Calculated properties

* reaction H2* → 2 H* on Si-terminated C54-TiSi2(111) precovered with 17.6 H per nm², slab area 1.36 × 10⁻¹⁴ cm² per cell: harmonic transition-state theory on RPBE//rev-vdW-DF2 (remark: the layer has a lower arrangement that the search missed; the barrier may be too high, as the path starts above the reactants' lowest state; the surface itself rearranges; the layer rearranges into a higher form than its reference, and a lower one may exist; the search may have missed a lower arrangement of the layer; may include a further rebuilding of the surface; DFT didn't follow the whole path) common logarithm of the reaction probability per surface collision from the gas phase at 300 °C, layer blocking not included -7.0
* hydroxylated (101) face of α-cristobalite SiO2 with 4.9 OH nm⁻² present as single silanols, band of the bend of OH bonded to Si (mixed with the Si-O stretch of OH bonded to Si; motion of the slab's own bonds; the higher in wavenumber of 2 such; one mode per cell) at the reacting site before the step O-HfCl3* + Me2NNH2 → O-HfCl2(NHNMe2)* + HCl (earlier: HfCl4 binds at O-H and loses Cl as HCl), computational cell 1.6 nm² in area: PBEsol (remark: such values missed their lab check in r2SCAN+rVV10) harmonic frequency 968 cm⁻¹
* hydrolysis of the Si–N bond in the silicon nitride cluster model SiF3-N(SiH3)2 by water in aqueous solution, +6 explicit H2O, pure H2O, associative: r2SCAN-D4/SMD//B3LYP-D4 (remark: this method missed its lab check) ΔG(isolated reactants → Si–N cleavage TS4) at 25 °C 5.8 kJ/mol, ΔG_PC relative to isolated reactants (T = 25 °C) -26.8 kJ/mol
* gas-phase ion-pair formation e⁻ + B(NMe2) → B⁻ + NMe2⁺ (rearranged) + e⁻: CCSD(T)//ωB97X-D3(BJ) (remark: not checked against measurements) E_th (thermochemical, 0 K) 10.61 eV
* monoclinic ZrO2 (P2_1/c), defect pair of a F-for-O substitution and the F interstitial, charge +1, spin 1/2, on the O site with 3 Zr at a mean 2.09 Å, about C1 symmetry, nucleus: Zr with 6 O at 2.05 to 2.29 Å and 2 F at 2.25 to 2.30 Å, 2.29 Å from the atom with the most spin: HSE06 ⁹¹Zr quadrupole coupling constant C_Q 33.7 MHz, electric field gradient asymmetry parameter 0.67, Voronoi spin population of the atom -0.008 electrons, s contribution to the site's PAW-sphere spin magnetisation -0.001 electrons, N_d↑ − N_d↓ in the atom's PAW sphere -0.006 electrons
* Ge–N bond scission in GeF3-NH2 (oxidized Ge nitride surface cluster) by aqueous H2O2 with retention of the O–O bond, associative attack at 1 molar etchant, with 3 more water molecules included explicitly: LC-ωPBE-D3(BJ)/SMD//B3LYP-D4 (remark: this method missed its lab check; no saddle was found, so a constrained structure stands in for it) G_rel of the 1st TS (forming Ge–O bond, 25 °C, zero at separated reactants) 34.1 kJ/mol
* pristine AlN(10-10), band of the antisymmetric Al-N stretch of N bonded to three Al and Si (mixed with the Si-C stretch of CH3 bonded to Al and Si; the lower in wavenumber of 2 such; one mode per cell) at the reacting site after the step SiMe3(NMe2) → SiMe3* + NMe2*, computational cell 0.9 nm² in area: PBEsol (remark: the product may have lower forms) harmonic frequency 591 cm⁻¹
* TiB2 (P6/mmm), vacancy-assisted Zn migration, substitutional on the Ti site, paired with V_Ti: PBEsol on r2SCAN geometries (remark: not checked against measurements; an upper bound; activation energies built on it missed their lab check) activation energy for migration within the (001) plane 5.24 eV, upper-bound activation energy for migration in three dimensions 8.84 eV, highest saddle-point energy for solute jumps, relative to the most stable solute–vacancy pair 0.66 eV
* ordinary Ge-Si bond near the interface of SiO2 with Ge(001), layer: amorphous SiO2, distance from interface 2: 0.2 Å, bonded atoms: 2 Ge + 1 O + 1 Si: HSE06 (remark: one site in one model; the defect moves or rebonds away from this site; this method missed its lab check) isotropic Ge-73 hyperfine coupling constant of the atom with the largest spin density, charge state +1 -117.7 MHz
* single N atom on free-standing monolayer 1H-WS2 with two S vacancies, one per face, as close together as possible, at the landing position: r2SCAN+rVV10 out-of-plane distance from the sheet's midplane 0.60 Å, net Bader charge of nitrogen -1.38 e, magnetic moment of N inside the projector-augmented-wave sphere 0.03 μ_B, closest N···W contact distance between guest and sheet 1.94 Å, max. atomic displacement (sheet) 0.26 Å, total m_spin 1 μ_B
* non-crystalline In–Ga–Zn oxide with [In]:[Ga]:[Zn] = 2:3:1, Ga atom (bonded to 4 O; to 5 O without the defect; 3.06 Å from the defect) at interstitial H (charge -1; as a hydroxyl; nearest metals Ga at 2.3 Å, Zn at 2.5 Å, In at 2.6 Å, Ga at 3.1 Å and In at 3.1 Å): HSE06 on r2SCAN geometries (remark: such values missed their lab check; a learned potential made the glass; metals trap two of the electrons, and in HSE06 such forms are almost never as stable as charge +1; includes a lasting rearrangement of the glass; the sign means little, as η is near 1) C_Q (e²qQ/h) of ⁷¹Ga 9.3 MHz
* GaN(0001) (0.75 ML NH2 + 0.25 ML NH3, occupying all Ga top sites), etch step *Ga + *NH2 + HI(g) → *Ga-I + NH3(g) (HI turning NH2 into NH3), periodic surface cell, 1.05 nm² in area: transition-state theory on RPBE//r2SCAN+rVV10 (remark: not checked against measurements; a higher saddle may lie on the way; the polar slab has an unscreened field; the saddle covers only a later part of the step; the saddle may be that of another motion) log10(rate/s⁻¹) per free site, from the gas at 1 Torr and 25 °C -9.2, log10(rate/s⁻¹) per free site, from the gas at 1 Torr and 250 °C -4.8, log10(rate/s⁻¹) per free site, from the gas at 1 Torr and 600 °C -2.5, log10 of the rate constant in reciprocal seconds for surmounting the barrier from the start of the path, at 25 °C -5.5, log10 of the rate constant in reciprocal seconds for surmounting the barrier from the start of the path, at 250 °C 2.0, log10 of the rate constant in reciprocal seconds for surmounting the barrier from the start of the path, at 600 °C 5.9